Simulation summary

ωB97M-V/SMD//B3LYP-D4 gives the aqueous process that converts HCl + In(OH)2(OGa(OH)2(H2O))(H2O) to GaCl(OH)2(H2O) + In(OH)3(H2O) (1 M undissociated species in pure water, implicit solvent only) (remark: checked against only a few measurements) a ΔG_rxn at 25 °C of -31.3 kJ/mol and a change in electronic energy on reaction of -9.0 kJ/mol.